Compound & Space group & System & Method & Remark & Result \\
\hline
C$_{2}$H$_{3}$O$_{2}$⁻ binding to [Au(H$_{2}$O)$_{4}$]³⁺ in water (giving [Au(C$_{2}$H$_{4}$O$_{2}$)(OH)(H$_{2}$O)$_{2}$]²⁺ + H$_{2}$O) & - & ligand, in any protonation state: acetate & DLPNO-CCSD(T)/CBS//B3LYP-D4 plus ωB97M-V/SMD solvation with no outer waters & the same calculation in ωB97M-V/SMD missed its lab check; the method's mean absolute error on like measurements is 9.5 log units & log10 of the binding constant at 25 °C 29.6 \\
amorphous InGaZnO4 (cooled at 270 K/ps) & - & O atom (bonded to 2 In and 2 Zn; 3.65 Å from the defect) at interstitial H (charge +1; as a hydroxyl; nearest metals In at 2.7 Å, Zn at 2.8 Å, In at 2.8 Å, In at 3.1 Å and In at 3.1 Å) & HSE06 on r²SCAN geometries & such values missed their lab check; a learned potential made the glass; includes a lasting rearrangement of the glass; the sign means little, as η is near 1 & quadrupole coupling C_Q of ¹⁷O -3.84 MHz \\
zinc blende BP & F$\bar{4}$3m & interstitial lithium (Li$_{i}$), charge state +1 & HSE & - & distance from Li to B (the 4 nearest B) 2.01 Å; stretching force constant between Li and B (the 4 nearest B) 4.3 eV/Å²; distance from Li to P (the 6 nearest P) 2.31 Å; stretching force constant between Li and P (the 6 nearest P) 3.3 eV/Å² \\
wurtzite AlN & P6$_{3}$mc & hafnium incorporated on the aluminum sublattice (Hf$_{Al}$), lowest-energy structure taken separately for each charge & DD-r²SCAN & not checked against measurements & lowest principal value of the elastic dipole (positive if it expands the crystal) (charge +1, Fermi level at the valence band top) 9.5 eV; middle principal value of the elastic dipole (positive if it expands the crystal) (charge +1, Fermi level at the valence band top) 9.5 eV; highest principal value of the elastic dipole (positive if it expands the crystal) (charge +1, Fermi level at the valence band top) 13.2 eV \\
reaction Mo((CH3)3CN)2(N(CH3)2)2* → Mo((CH3)3CN)2(N(CH3)2)* + N(CH3)2* on Mo(110) precovered with 4.6 H per nm² & - & A = 1.75 nm² & harmonic transition-state theory on rev-vdW-DF2 & this method missed its lab check on clean surfaces' barriers; may be too fast, as any rise to the separated fragments isn't counted & log10 of the forward rate constant in s⁻¹ (200 °C) 5.9; log10 of the forward rate constant in s⁻¹ (300 °C) 7.2; log10 of the forward rate constant in s⁻¹ (400 °C) 8.1; log10 of the reaction probability per collision from the gas (300 °C, if the layer doesn't block it) 0.0 \\
bare MgO(100) & - & surface Mg atom (bonded to 5 O, and to F of the adsorbate; 2.2 Å below the adsorbate-free surface's top heavy atom) beside reacted CF2 (split into CO (with O from the slab, on Mg) and 2 × F (on Mg)), coverage 0.71 per nm² & PBEsol ΔSCF on r²SCAN+rVV10 geometries & its lab check passed, but had no case like this; other products may be lower & core-level Mg 2p3/2 binding-energy shift (relative to the substrate's own line) 0.30 eV \\
free pair of neutral argon and technetium atoms & - & pair energy minus the sum of the isolated-atom energies, lowest state found & scalar-relativistic ωB97M-V & not checked against measurements & interaction energy (2 Å apart) 2.549 eV; interaction energy (2.2 Å apart) 1.376 eV; interaction energy (2.4 Å apart) 0.737 eV; interaction energy (2.6 Å apart) 0.439 eV; interaction energy (2.8 Å apart) 0.291 eV; interaction energy (3 Å apart) 0.197 eV \\
loss of neutral ZrCl$_{3}$ on electron ionization of gaseous ZrCl$_{3}$(O$_{2}$CH) to leave a rearranged O$_{2}$CH⁺ cation and 2 free electrons & - & - & B2GP-PLYP-D3(BJ)//ωB97X-D3(BJ) & not checked against measurements & thermochemical threshold energy at 0 K 12.83 eV \\
Sb adatom on free-standing h-BN monolayer containing a four-atom nanopore (one N and its three nearest neighbours) with one H attached to each of its 6 rim atoms & - & adsorption site, 74-atom periodic sheet & HSE06+rVV10 on r²SCAN+rVV10 geometries & - & highest filled level relative to the vacuum (on the atom's side) -6.22 eV; lowest empty level relative to the vacuum (on the atom's side) -3.37 eV \\
the third transition state in the aqueous cleavage of the Si-Si bond of SiH2(OH)-Si(SiH3)(GeH3)2 (a cluster model of SiGe) by F⁻ & - & 3 further explicit waters, etchant at 1 mol/L, associative path; at this point: H transfer & ωB97M-V/SMD//B3LYP-D4 & - & intrinsic atomic orbital charge on the central Si 1.43 e; intrinsic atomic orbital charge on the leaving Si -0.26 e \\
bare Cu(111) & - & reaction SiMe2(C2H4CF3)(NMe2) → C7H15F3NSi* + H* (by C-H scission; SiMe2(C2H4CF3)(NMe2) = (dimethylamino)dimethyl(3,3,3-trifluoropropyl)silane), 0.88 nm² cell, gas at 10 Pa & transition-state theory on optB88-vdW//r²SCAN+rVV10 & r2SCAN+rVV10 missed its lab check on sticking probabilities; assumes that the H is carried off; crowded by its periodic images & log10 of the net rate per site in s⁻¹, ignoring competing reactions (150 °C) -0.3; log10 of the net rate per site in s⁻¹, ignoring competing reactions (250 °C) -0.6; log10 of the net rate per site in s⁻¹, ignoring competing reactions (350 °C) -0.8; log10 of the net rate per site in s⁻¹, ignoring competing reactions (450 °C) -0.9 \\
OH/H-terminated Si(100)-(2×1) (one of each per dimer, all OH on the same side of the dimer row) & - & C atom (in C3H7O; bonded to 3 H and C; one of 2 alike) of reacted acetone (turned into C3H7O (with H from the slab, on Si)), surface coverage 0.85 nm⁻² & HSE06 ΔSCF on r²SCAN+rVV10 geometries & other products may be lower & core-level C 1s binding energy (from the vacuum level of the adsorbate-free surface, calibrated to one measured line) 289.09 eV \\
gas-phase DI process e⁻ + CoCl$_{2}$(AsH$_{3}$) → 2e⁻ + CoCl$_{2}$⁺ + AsH$_{3}$ & - & - & ωB97M-V//ωB97X-D3(BJ) & not checked against measurements & thermochemical threshold energy at 0 K 11.32 eV \\
amorphous Si3N4 with 4.3 NH2 and 4.3 NH per nm² & - & reaction [C5H7O2]* + Hf(OtBu)4 → OtBu* + [C5H7O2]Hf(OtBu)3 (Hf(OtBu)4 = tetrakis(tert-butoxo)hafnium) at a full inhibitor layer of acetylacetone (enol) (bound by Hacac + NH2* → C5H7O2* + NH3; 3.4 per nm²), 1.16 nm² cell, gas at 10 Pa & transition-state theory on optB88-vdW//r²SCAN+rVV10 & not checked against measurements; crowded by its periodic images; from a constrained structure, not a true saddle; its edge-sharing tetrahedra may be unusually reactive; one patch of a glass that a learned potential made; the slab has a lower form; with estimated vibrations & Arrhenius activation energy of the reaction from the adsorbed state (250 °C) 7.17 eV; log10 of the rate constant of the reaction from the adsorbed state in s⁻¹ (250 °C) -59.1 \\
La_i in a-SiOCN:H (11% H) & - & charge q = +1, average of all cells & r²SCAN & the glass is a bond-switching model & Bader charge of La (at the transition state of migration) 2.20 e; net spin moment (at the transition state of migration) 0 μB; distance from La to its nearest atom (at the transition state of migration) 2.32 Å; strain energy of the glass (at the transition state of migration) 8.08 eV \\
polar orthorhombic Pca2_1 phase of HfO$_{2}$ with 12.5% of its cations replaced by Al plane by plane in adjacent planes normal to its a axis and 3.12% of its O sites vacant for charge compensation & - & fully relaxed Hf$_{28}$Al$_{4}$O$_{62}$ supercell & r²SCAN+rVV10 & - & mean Bader charge of Al 2.59 e; mean Bader charge of Hf 2.73 e; mean Bader charge of O -1.40 e \\
initially bare Ir(111), after adsorbing 11.8 N per nm² & - & reaction NH3(g) → N(surface) + 3/2 H2(g), 0.76 nm² cell & rev-vdW-DF2//r²SCAN+rVV10 & r2SCAN+rVV10 missed its lab check & mean reaction energy (from zero up to this coverage) 1.37 eV \\
amorphous indium gallium zinc oxide with an atomic ratio of In:Ga:Zn = 3:2:1 & - & O atom (bonded to 3 In and 1 Zn at 2.06 to 2.27 Å), pristine, quenched model 2 & r²SCAN with semicore states & such values missed their lab check; a learned potential made the glass & quadrupole coupling C_Q of ¹⁷O 2.61 MHz \\
single V atom on freestanding pristine monolayer 1H-MoSe$_{2}$ & - & - & r²SCAN+rVV10 & this method missed its lab check; the top is a crossing of two electronic states & energy relative to the free atom (at the transition state for passing through) -0.75 eV; energy relative to bulk V (at the transition state for passing through) 4.16 eV \\
amorphous indium gallium zinc oxide with an atomic ratio of In:Ga:Zn = 2:1:2 & - & Ga atom (bonded to 4 O; 3.61 Å from the defect) at an O vacancy (charge 0; the missing O was bonded to 1 In, 1 Ga and 2 Zn; nearest metals Zn at 1.6 Å, Ga at 1.8 Å, Zn at 1.8 Å, In at 2.9 Å and Zn at 3.4 Å) & r²SCAN & not checked against measurements; a learned potential made the glass; with the core hole its sign may differ & initial-state Ga 1s binding-energy shift (relative to its element's mean in the defect-free film) 0.12 eV; initial-state Ga 1s binding-energy shift (relative to the same atom without the defect) 0.00 eV \\
α-quartz SiO2(0001) with 9.7 geminal silanols per nm² & - & Si atom (in C3H9Si; bonded to 3 C, and to O of the surface) of the adsorbed product of the step O-H* + SiMe3(NMe2) → O-SiMe3* + HNMe2, coverage 0.70 per nm² & HSE06 ΔSCF on r²SCAN+rVV10 geometries & its lab check passed, but had no case like this; the product may have lower forms & core-level Si 2p3/2 binding energy (from the vacuum level of the adsorbate-free surface, calibrated to one measured line) 106.58 eV; core-level Si 2p3/2 binding-energy shift (relative to the substrate's own line) -2.15 eV \\
ZnS & F-43m & 30° Shockley partial, Burgers vector 1/6⟨112⟩, line along ⟨110⟩, glide plane (111), core structure: glide set, unreconstructed, dipole array with cores 18 Å apart & r²SCAN & not checked against measurements & smallest bond angle (at the Zn core) 95 degrees; largest bond angle (at the Zn core) 126 degrees; lowest change in an atom's Voronoi volume from the bulk (at the Zn core) -2.2 %; highest change in an atom's Voronoi volume from the bulk (at the Zn core) 14.1 % \\
parallel bilayer of ZrS2 on H-MoTe2 in AbA BcA stacking & - & site order bottom to top, uppercase = anion, coherently strained layers & r²SCAN+rVV10 & not checked against measurements; rough, as the gap is nearly or fully closed & interlayer spacing between the facing atomic planes 3.237 Å; electrostatic potential step (vacuum above minus below) -266.4 mV; interlayer shear mode of rigid layers 18.0 cm-1; interlayer breathing mode of rigid layers 33.6 cm-1; electron transfer from the lower layer to the upper 8.40 ×10¹² cm⁻² \\
4H-SiC & P6$_{3}$mc & complex of vanadium incorporated on the silicon sublattice and interstitial fluorine, 4H, q = +1, Cs symmetry & r²SCAN & further local modes may be missing & bond length F-C (at the defect) 1.452 Å; net spin moment 1 μB \\